Relaxed structures from a DFT study of Pt on Si's site near the interface of pseudomorphic Si0.75Ge0.25 on Si(001)

They can include metastable forms and reference structures, such as a clean host or a free molecule. Learned potentials proposed many of the starting structures, and made any amorphous part.

A periodic cell (Ge30PtSi209, charge -3, net moment 1 μB), relaxed in r2SCAN:
240
Lattice="12.174 0 0 0 12.174 0 0 0 32.9198" pbc="T T T"
Si 7.914 0.599 0.69
Si 11.562 1.856 0.695
Si 3.037 3.033 0.714
Si 6.678 4.286 0.694
Ge 10.341 5.475 0.719
Si 1.827 6.684 0.713
Si 5.468 7.924 0.71
Ge 9.119 9.133 0.717
Ge 0.627 10.308 0.693
Si 4.267 11.565 0.713
Ge 0.012 0.026 2.089
Si 3.662 1.214 2.08
Ge 7.309 2.443 2.086
Si 10.968 3.633 2.111
Si 2.406 4.85 2.066
Si 6.102 6.107 2.06
Si 9.746 7.308 2.126
Si 1.227 8.479 2.112
Si 4.85 9.739 2.086
Si 8.47 10.977 2.089
Ge 4.247 5.496 3.446
Si 7.906 6.709 3.443
Si 1.869 0.607 3.463
Si 5.469 1.798 3.465
Si 9.163 3.029 3.481
Si 0.603 4.275 3.465
Si 11.576 7.894 3.48
Si 3.036 9.134 3.47
Si 6.663 10.354 3.457
Ge 10.305 11.567 3.497
Si 6.086 0.002 4.841
Si 3.609 7.319 4.848
Si 7.282 8.521 4.786
Si 10.969 9.71 4.831
Si 2.463 10.972 4.826
Si 9.72 1.24 4.894
Ge 1.218 2.428 4.864
Ge 4.869 3.624 4.883
Ge 8.529 4.875 4.858
Si 0.002 6.078 4.861
Si 7.887 0.637 6.225
Si 1.819 6.684 6.232
Ge 5.476 7.885 6.213
Ge 9.119 9.091 6.192
Ge 0.618 10.366 6.226
Si 4.259 11.613 6.202
Si 11.546 1.814 6.259
Si 3.03 3.046 6.29
Si 6.706 4.25 6.272
Si 10.379 5.465 6.254
Si 3.654 1.218 7.623
Si 7.303 2.431 7.625
Si 10.975 3.636 7.618
Si 2.427 4.876 7.627
Si 6.077 6.051 7.631
Si 9.698 7.262 7.6
Si 1.206 8.503 7.591
Ge 4.879 9.789 7.607
Ge 8.531 10.976 7.626
Si 0.001 0.023 7.65
Si 1.831 0.632 9.001
Si 5.473 1.842 8.986
Si 9.153 3.013 8.97
Si 0.609 4.263 8.999
Si 4.258 5.444 8.992
Si 7.903 6.65 8.976
Ge 11.522 7.931 8.975
Ge 3.007 9.149 9.012
Si 6.706 10.346 9.018
Si 10.374 11.574 9.033
Si 8.523 4.822 10.309
Si 12.157 6.093 10.338
Ge 6.108 0.016 10.396
Si 9.737 1.214 10.378
Si 1.27 2.463 10.371
Si 4.87 3.636 10.378
Ge 3.647 7.269 10.411
Ge 7.285 8.485 10.399
Si 10.943 9.758 10.42
Si 2.382 10.993 10.394
Si 6.744 4.224 11.685
Ge 10.317 5.505 11.729
Si 1.745 6.695 11.728
Si 7.953 0.62 11.799
Ge 11.599 1.814 11.754
Si 3.044 3.122 11.78
Si 5.488 7.787 11.833
Si 9.123 9.142 11.786
Si 0.601 10.346 11.781
Ge 4.219 11.575 11.81
Si 7.326 2.451 13.125
Si 2.515 5.019 13.107
Si 6.042 5.889 13.13
Si 1.233 8.521 13.122
Si 3.63 1.291 13.165
Ge 10.989 3.681 13.194
Si 9.669 7.316 13.153
Ge 4.856 9.655 13.204
Si 8.519 10.955 13.161
Si 0.017 12.148 13.17
Si 1.841 0.599 14.524
Si 9.103 3.078 14.531
Si 0.726 4.329 14.485
Pt 4.263 5.492 14.545
Si 7.842 6.637 14.494
Ge 11.541 7.94 14.504
Si 10.352 11.555 14.516
Ge 5.486 1.896 14.571
Si 3 9.044 14.597
Si 6.716 10.333 14.556
Ge 9.731 1.228 15.905
Ge 1.275 2.477 15.899
Si 4.971 3.807 15.95
Si 8.509 4.878 15.917
Ge 0.027 6.083 15.937
Si 3.557 7.19 15.949
Si 7.266 8.467 15.886
Si 10.93 9.763 15.919
Si 2.43 10.941 15.888
Si 6.083 12.153 15.909
Si 5.417 7.882 17.247
Si 7.886 0.588 17.296
Si 11.589 1.855 17.288
Si 3.143 3.099 17.275
Si 6.752 4.232 17.346
Si 10.329 5.467 17.282
Si 9.096 9.105 17.254
Si 0.598 10.366 17.27
Si 4.252 11.555 17.266
Si 1.808 6.751 17.377
Si 0.003 0.015 18.637
Si 3.664 1.228 18.624
Si 6.091 6.091 18.637
Si 9.732 7.303 18.638
Si 4.867 9.726 18.626
Si 8.511 10.933 18.636
Si 7.341 2.408 18.688
Si 10.956 3.658 18.655
Si 2.441 4.879 18.656
Si 1.176 8.567 18.691
Si 1.839 0.615 19.995
Si 5.483 1.819 20.009
Si 9.155 3.025 20.037
Si 0.615 4.264 20.009
Si 4.269 5.484 20.009
Si 7.906 6.703 20.004
Si 11.535 7.931 20.028
Si 3.042 9.145 20.007
Si 6.682 10.346 20.003
Si 10.345 11.562 19.992
Si 9.755 1.202 21.384
Si 1.219 2.433 21.365
Si 4.873 3.652 21.365
Si 8.522 4.871 21.364
Si 12.171 6.093 21.366
Si 3.65 7.31 21.364
Si 7.3 8.526 21.37
Si 10.937 9.75 21.382
Si 2.439 10.966 21.369
Si 6.089 12.172 21.371
Si 7.915 0.608 22.732
Si 11.579 1.815 22.738
Si 3.045 3.045 22.725
Si 6.697 4.261 22.727
Si 10.347 5.48 22.727
Si 1.825 6.7 22.725
Si 5.474 7.916 22.728
Si 9.116 9.142 22.741
Si 0.608 10.351 22.726
Si 4.263 11.57 22.733
Si 3.654 1.222 24.09
Si 7.307 2.436 24.089
Si 10.957 3.65 24.086
Si 2.433 4.871 24.085
Si 6.085 6.088 24.086
Si 9.737 7.306 24.088
Si 1.214 8.524 24.088
Si 4.867 9.741 24.091
Si 8.514 10.962 24.104
Si 0.008 12.169 24.1
Si 5.48 1.828 25.45
Si 9.132 3.043 25.45
Si 0.608 4.262 25.448
Si 4.26 5.478 25.446
Si 7.912 6.695 25.449
Si 11.563 7.914 25.45
Si 3.041 9.133 25.449
Si 1.832 0.61 25.456
Si 6.689 10.35 25.458
Si 10.348 11.567 25.456
Si 6.082 0.002 26.815
Si 9.739 1.22 26.816
Si 1.217 2.438 26.812
Si 4.869 3.653 26.808
Si 8.519 4.867 26.81
Si 12.171 6.087 26.81
Si 3.65 7.305 26.806
Si 7.304 8.52 26.811
Si 10.956 9.739 26.813
Si 2.437 10.958 26.814
Si 7.91 0.609 28.172
Si 11.566 1.831 28.175
Si 3.045 3.047 28.171
Si 6.692 4.258 28.171
Si 10.345 5.475 28.17
Si 1.826 6.698 28.169
Si 5.477 7.909 28.167
Si 9.129 9.131 28.173
Si 0.61 10.35 28.171
Si 4.258 11.567 28.178
Si 0.003 0.003 29.531
Si 3.65 1.222 29.537
Si 7.298 2.432 29.536
Si 10.955 3.654 29.541
Si 2.435 4.874 29.53
Si 6.078 6.082 29.53
Si 9.732 7.3 29.529
Si 1.219 8.524 29.531
Si 4.872 9.734 29.527
Si 8.52 10.959 29.535
Si 1.826 0.611 30.896
Si 5.473 1.828 30.904
Si 9.123 3.041 30.896
Si 0.614 4.266 30.895
Si 4.255 5.48 30.901
Si 7.902 6.696 30.887
Si 11.563 7.907 30.881
Si 3.051 9.125 30.892
Si 6.692 10.348 30.891
Si 10.35 11.574 30.89
Si 8.493 4.866 32.242
Si 0.017 6.096 32.249
Si 7.274 8.513 32.245
Si 10.951 9.734 32.222
Si 2.47 10.961 32.241
Si 9.741 1.219 32.262
Si 1.218 2.439 32.258
Si 4.856 3.653 32.267
Si 3.647 7.303 32.27
Si 6.086 12.17 32.259

A periodic cell (Ge30PtSi209, charge -2), relaxed in r2SCAN:
240
Lattice="12.174 0 0 0 12.174 0 0 0 32.9198" pbc="T T T"
Si 7.915 0.598 0.691
Si 11.565 1.854 0.695
Si 3.039 3.032 0.714
Si 6.68 4.285 0.693
Ge 10.343 5.474 0.719
Si 1.83 6.683 0.712
Si 5.47 7.923 0.71
Ge 9.122 9.132 0.717
Ge 0.629 10.308 0.693
Si 4.269 11.563 0.712
Ge 0.014 0.025 2.089
Si 3.665 1.213 2.079
Ge 7.312 2.442 2.086
Si 10.971 3.632 2.109
Si 2.408 4.849 2.066
Si 6.106 6.106 2.061
Si 9.749 7.308 2.125
Si 1.23 8.478 2.11
Si 4.853 9.738 2.086
Si 8.473 10.976 2.089
Ge 4.25 5.494 3.445
Si 7.91 6.708 3.443
Si 1.872 0.604 3.462
Si 5.472 1.796 3.465
Si 9.166 3.028 3.48
Si 0.606 4.272 3.464
Si 11.581 7.893 3.479
Si 3.04 9.131 3.469
Si 6.666 10.353 3.457
Ge 10.308 11.565 3.497
Si 6.09 0 4.841
Si 3.614 7.317 4.847
Si 7.287 8.52 4.787
Si 10.973 9.709 4.831
Si 2.466 10.97 4.825
Si 9.724 1.239 4.893
Ge 1.222 2.426 4.862
Ge 4.872 3.623 4.882
Ge 8.535 4.874 4.858
Si 0.006 6.077 4.86
Si 7.891 0.635 6.224
Si 1.823 6.682 6.231
Ge 5.481 7.883 6.212
Ge 9.124 9.09 6.192
Ge 0.621 10.364 6.226
Si 4.262 11.61 6.201
Si 11.55 1.812 6.257
Si 3.032 3.044 6.288
Si 6.71 4.248 6.269
Si 10.384 5.463 6.254
Si 0.005 0.023 7.65
Si 3.657 1.216 7.622
Si 7.307 2.429 7.623
Si 10.982 3.634 7.617
Si 2.431 4.875 7.626
Si 6.083 6.048 7.629
Si 9.707 7.26 7.601
Si 1.21 8.501 7.589
Ge 4.883 9.786 7.606
Ge 8.537 10.976 7.625
Si 1.835 0.631 9.001
Si 5.476 1.839 8.984
Si 9.159 3.01 8.967
Si 0.614 4.262 9.001
Si 4.263 5.441 8.99
Si 7.909 6.648 8.974
Ge 11.531 7.928 8.979
Ge 3.009 9.146 9.008
Si 6.711 10.346 9.013
Si 10.379 11.572 9.033
Si 8.533 4.82 10.305
Si 12.169 6.091 10.347
Ge 6.112 0.014 10.395
Si 9.74 1.213 10.377
Si 1.273 2.462 10.373
Si 4.875 3.633 10.374
Ge 3.652 7.268 10.407
Ge 7.292 8.485 10.393
Si 10.947 9.756 10.419
Si 2.384 10.989 10.391
Si 6.752 4.219 11.676
Ge 10.322 5.506 11.731
Si 1.763 6.69 11.741
Si 7.955 0.62 11.797
Ge 11.602 1.812 11.755
Si 3.052 3.113 11.78
Si 5.491 7.793 11.823
Si 9.126 9.142 11.784
Si 0.604 10.343 11.78
Ge 4.222 11.569 11.805
Si 7.329 2.452 13.123
Si 2.536 5.005 13.122
Si 6.05 5.894 13.106
Si 1.232 8.519 13.124
Si 3.631 1.282 13.162
Ge 10.995 3.681 13.193
Si 9.666 7.317 13.152
Ge 4.857 9.653 13.203
Si 8.521 10.955 13.159
Si 0.018 12.145 13.17
Si 1.84 0.597 14.524
Si 9.107 3.08 14.531
Si 0.73 4.326 14.492
Pt 4.286 5.518 14.55
Si 7.836 6.642 14.493
Ge 11.538 7.938 14.505
Si 10.351 11.554 14.515
Ge 5.482 1.896 14.565
Si 2.999 9.046 14.595
Si 6.715 10.338 14.554
Ge 9.728 1.228 15.905
Ge 1.268 2.471 15.902
Si 4.947 3.799 15.946
Si 8.503 4.88 15.913
Ge 0.022 6.083 15.938
Si 7.263 8.472 15.886
Si 10.927 9.763 15.92
Si 2.426 10.94 15.892
Si 6.079 12.158 15.909
Si 3.55 7.201 15.963
Si 7.881 0.591 17.295
Si 11.582 1.854 17.29
Si 3.129 3.095 17.282
Si 6.738 4.239 17.335
Si 10.321 5.468 17.282
Si 5.417 7.889 17.251
Si 9.093 9.107 17.255
Si 0.593 10.367 17.271
Si 4.247 11.559 17.266
Si 1.798 6.751 17.384
Si 12.172 0.016 18.639
Si 3.66 1.228 18.627
Si 6.085 6.094 18.637
Si 9.728 7.304 18.639
Si 4.863 9.731 18.63
Si 8.505 10.937 18.635
Si 7.331 2.414 18.682
Si 10.949 3.659 18.655
Si 2.433 4.879 18.662
Si 1.17 8.57 18.694
Si 1.833 0.617 19.998
Si 5.478 1.822 20.01
Si 9.146 3.027 20.035
Si 0.606 4.265 20.012
Si 4.265 5.484 20.011
Si 7.901 6.704 20.004
Si 11.53 7.931 20.03
Si 3.038 9.147 20.009
Si 6.679 10.348 20.006
Si 10.338 11.564 19.993
Si 6.085 0.002 21.372
Si 9.749 1.204 21.383
Si 1.213 2.435 21.367
Si 4.868 3.654 21.367
Si 8.517 4.873 21.363
Si 12.166 6.094 21.369
Si 3.646 7.312 21.365
Si 7.296 8.527 21.37
Si 10.931 9.753 21.383
Si 2.434 10.968 21.372
Si 7.91 0.609 22.733
Si 11.573 1.816 22.738
Si 3.04 3.047 22.726
Si 6.693 4.262 22.727
Si 10.341 5.481 22.727
Si 1.821 6.701 22.727
Si 5.47 7.918 22.729
Si 9.112 9.142 22.742
Si 0.603 10.352 22.726
Si 4.258 11.573 22.734
Si 3.65 1.224 24.092
Si 7.303 2.438 24.091
Si 10.953 3.651 24.087
Si 2.43 4.873 24.086
Si 6.083 6.089 24.087
Si 9.733 7.308 24.09
Si 1.211 8.526 24.088
Si 4.864 9.743 24.092
Si 8.511 10.964 24.104
Si 0.004 12.171 24.101
Si 0.605 4.263 25.448
Si 4.257 5.479 25.447
Si 3.038 9.134 25.449
Si 1.829 0.61 25.457
Si 5.476 1.829 25.451
Si 9.129 3.043 25.451
Si 7.909 6.696 25.45
Si 11.56 7.915 25.451
Si 6.686 10.351 25.459
Si 10.345 11.568 25.456
Si 6.08 0.003 26.816
Si 9.737 1.22 26.816
Si 1.215 2.439 26.812
Si 4.867 3.654 26.809
Si 8.518 4.868 26.81
Si 12.169 6.088 26.811
Si 3.648 7.306 26.805
Si 7.302 8.521 26.812
Si 10.954 9.74 26.813
Si 2.436 10.959 26.815
Si 7.908 0.609 28.173
Si 11.565 1.831 28.175
Si 3.043 3.047 28.172
Si 6.691 4.258 28.172
Si 10.343 5.475 28.171
Si 1.825 6.698 28.169
Si 5.475 7.91 28.166
Si 9.128 9.131 28.173
Si 0.608 10.35 28.171
Si 4.258 11.567 28.179
Si 0.002 0.003 29.531
Si 3.65 1.222 29.537
Si 7.297 2.433 29.537
Si 10.955 3.655 29.541
Si 2.435 4.874 29.531
Si 6.078 6.084 29.53
Si 9.732 7.301 29.53
Si 1.22 8.524 29.531
Si 4.872 9.735 29.528
Si 8.52 10.959 29.535
Si 1.825 0.61 30.896
Si 5.473 1.827 30.905
Si 9.124 3.04 30.896
Si 0.614 4.265 30.895
Si 4.256 5.479 30.9
Si 7.901 6.695 30.887
Si 11.563 7.907 30.881
Si 3.052 9.124 30.892
Si 6.693 10.347 30.892
Si 10.35 11.573 30.889
Si 8.495 4.866 32.242
Si 0.018 6.097 32.25
Si 7.276 8.513 32.246
Si 10.953 9.734 32.223
Si 2.47 10.961 32.241
Si 9.742 1.218 32.262
Si 1.22 2.438 32.257
Si 4.857 3.653 32.267
Si 3.65 7.303 32.269
Si 6.088 12.169 32.259

A periodic cell (Ge30PtSi209, charge -1, net moment 1 μB), relaxed in r2SCAN:
240
Lattice="12.174 0 0 0 12.174 0 0 0 32.9198" pbc="T T T"
Si 7.916 0.597 0.689
Si 11.565 1.852 0.694
Si 3.04 3.03 0.713
Si 6.682 4.285 0.694
Ge 10.345 5.473 0.717
Si 1.83 6.681 0.711
Si 5.471 7.922 0.709
Ge 9.122 9.132 0.715
Ge 0.63 10.306 0.692
Si 4.271 11.561 0.713
Ge 0.017 0.023 2.087
Si 3.666 1.212 2.078
Ge 7.314 2.441 2.085
Si 10.972 3.631 2.107
Si 2.411 4.848 2.064
Si 6.108 6.106 2.06
Si 9.752 7.306 2.122
Si 1.232 8.477 2.109
Si 4.858 9.736 2.087
Si 8.475 10.976 2.087
Ge 4.253 5.492 3.444
Si 7.914 6.706 3.441
Si 1.872 0.602 3.462
Si 5.474 1.794 3.463
Si 9.168 3.026 3.478
Si 0.608 4.27 3.461
Si 11.583 7.891 3.476
Si 3.042 9.129 3.466
Si 6.672 10.349 3.458
Ge 10.311 11.564 3.493
Si 3.617 7.315 4.845
Si 7.296 8.515 4.79
Si 10.976 9.708 4.827
Si 2.469 10.967 4.823
Si 6.094 12.172 4.838
Si 9.729 1.237 4.89
Ge 1.224 2.425 4.86
Ge 4.876 3.62 4.88
Ge 8.538 4.873 4.855
Si 0.01 6.074 4.856
Si 7.897 0.632 6.219
Si 10.39 5.46 6.25
Si 1.826 6.678 6.227
Ge 5.485 7.88 6.208
Ge 9.136 9.083 6.198
Ge 0.623 10.361 6.222
Si 4.266 11.606 6.196
Si 11.554 1.81 6.257
Si 3.036 3.04 6.284
Si 6.715 4.244 6.265
Si 0.008 0.018 7.647
Si 3.66 1.21 7.616
Si 7.314 2.425 7.618
Si 10.985 3.634 7.616
Si 2.436 4.871 7.622
Si 6.089 6.046 7.624
Si 9.724 7.252 7.607
Si 1.213 8.497 7.584
Ge 4.888 9.784 7.601
Ge 8.545 10.974 7.62
Si 1.841 0.622 8.995
Si 5.483 1.83 8.972
Si 9.163 3.006 8.966
Si 0.62 4.259 8.999
Si 4.269 5.438 8.984
Si 7.917 6.644 8.969
Ge 11.55 7.917 8.993
Ge 3.011 9.146 8.998
Si 6.716 10.348 9.005
Si 10.384 11.568 9.033
Si 8.541 4.819 10.302
Ge 6.117 0.011 10.39
Si 9.745 1.209 10.377
Si 1.27 2.452 10.362
Si 4.882 3.624 10.359
Si 0.02 6.078 10.367
Ge 3.66 7.269 10.394
Ge 7.31 8.491 10.377
Si 10.955 9.751 10.42
Si 2.386 10.982 10.387
Si 6.754 4.212 11.664
Ge 10.329 5.502 11.732
Si 7.957 0.619 11.795
Ge 11.608 1.804 11.754
Si 3.063 3.078 11.758
Si 1.802 6.675 11.764
Si 5.501 7.818 11.795
Si 9.131 9.143 11.783
Si 0.612 10.334 11.781
Ge 4.226 11.559 11.795
Si 7.336 2.456 13.121
Si 2.565 4.941 13.124
Si 6.05 5.915 13.062
Si 9.661 7.313 13.147
Si 1.237 8.507 13.131
Si 3.632 1.261 13.155
Ge 11.008 3.678 13.19
Ge 4.863 9.655 13.199
Si 8.522 10.956 13.158
Si 0.02 12.136 13.17
Si 1.842 0.582 14.523
Si 9.115 3.084 14.532
Si 0.743 4.309 14.507
Pt 4.298 5.572 14.544
Si 7.823 6.652 14.495
Ge 11.533 7.932 14.507
Si 10.351 11.553 14.516
Ge 5.476 1.907 14.55
Si 3.01 9.036 14.594
Si 6.712 10.351 14.552
Ge 9.723 1.227 15.905
Ge 1.256 2.447 15.911
Si 4.886 3.803 15.93
Si 8.498 4.886 15.907
Ge 0.024 6.078 15.938
Si 7.261 8.488 15.889
Si 10.927 9.761 15.92
Si 2.429 10.927 15.895
Si 6.073 12.172 15.91
Si 3.564 7.217 16.016
Si 7.874 0.599 17.294
Si 11.568 1.848 17.298
Si 3.101 3.091 17.295
Si 6.707 4.268 17.308
Si 10.316 5.47 17.282
Si 5.434 7.911 17.28
Si 9.093 9.113 17.258
Si 0.591 10.363 17.273
Si 4.244 11.563 17.267
Si 1.788 6.747 17.401
Si 12.167 0.012 18.642
Si 3.655 1.227 18.635
Si 9.725 7.308 18.64
Si 4.86 9.749 18.645
Si 8.5 10.943 18.637
Si 7.305 2.432 18.66
Si 10.941 3.661 18.656
Si 2.425 4.879 18.676
Si 6.082 6.103 18.65
Si 1.166 8.573 18.702
Si 1.825 0.619 20.001
Si 5.473 1.828 20.011
Si 9.126 3.039 20.022
Si 0.594 4.266 20.02
Si 4.259 5.488 20.019
Si 7.903 6.707 20.011
Si 11.523 7.934 20.035
Si 3.032 9.151 20.016
Si 6.68 10.355 20.014
Si 10.333 11.565 19.996
Si 6.083 0.008 21.376
Si 9.735 1.212 21.373
Si 1.206 2.436 21.371
Si 4.864 3.657 21.372
Si 8.513 4.875 21.369
Si 12.159 6.098 21.373
Si 3.642 7.317 21.371
Si 7.293 8.531 21.375
Si 10.925 9.756 21.387
Si 2.429 10.973 21.376
Si 7.908 0.613 22.736
Si 11.56 1.822 22.734
Si 3.035 3.05 22.729
Si 6.69 4.265 22.732
Si 10.337 5.482 22.733
Si 1.816 6.704 22.73
Si 5.468 7.921 22.733
Si 9.108 9.144 22.747
Si 0.597 10.356 22.73
Si 4.255 11.576 22.736
Si 12.168 0.002 24.099
Si 3.646 1.227 24.094
Si 7.301 2.441 24.094
Si 10.949 3.654 24.091
Si 2.426 4.876 24.088
Si 6.079 6.092 24.091
Si 9.729 7.31 24.093
Si 1.207 8.529 24.091
Si 4.862 9.747 24.093
Si 8.507 10.967 24.107
Si 4.253 5.482 25.449
Si 3.035 9.137 25.45
Si 1.821 0.614 25.455
Si 5.473 1.831 25.452
Si 9.126 3.045 25.454
Si 0.602 4.265 25.45
Si 7.906 6.698 25.453
Si 11.557 7.917 25.453
Si 6.683 10.353 25.461
Si 10.341 11.57 25.459
Si 6.077 0.006 26.817
Si 9.735 1.222 26.82
Si 1.213 2.441 26.814
Si 4.865 3.656 26.811
Si 8.515 4.87 26.814
Si 12.167 6.09 26.813
Si 3.646 7.309 26.807
Si 7.3 8.524 26.813
Si 10.951 9.742 26.816
Si 2.431 10.962 26.813
Si 7.905 0.61 28.175
Si 11.563 1.832 28.177
Si 3.042 3.048 28.173
Si 6.689 4.26 28.174
Si 10.341 5.476 28.173
Si 1.823 6.7 28.169
Si 5.473 7.911 28.167
Si 9.126 9.133 28.175
Si 0.607 10.351 28.172
Si 4.253 11.569 28.178
Si 0.002 0.003 29.532
Si 3.648 1.224 29.538
Si 7.296 2.434 29.537
Si 10.954 3.655 29.542
Si 2.434 4.875 29.531
Si 6.076 6.085 29.531
Si 9.731 7.302 29.53
Si 1.219 8.525 29.532
Si 4.87 9.736 29.526
Si 8.518 10.96 29.535
Si 1.825 0.61 30.897
Si 5.473 1.827 30.905
Si 9.123 3.04 30.896
Si 0.614 4.265 30.894
Si 4.255 5.479 30.901
Si 7.901 6.695 30.887
Si 11.562 7.907 30.881
Si 3.052 9.124 30.891
Si 6.69 10.348 30.891
Si 10.35 11.572 30.889
Si 8.495 4.866 32.242
Si 0.019 6.097 32.249
Si 7.276 8.514 32.245
Si 10.953 9.734 32.224
Si 2.472 10.96 32.242
Si 9.742 1.218 32.262
Si 1.22 2.438 32.258
Si 4.857 3.653 32.267
Si 3.65 7.303 32.269
Si 6.087 12.169 32.26
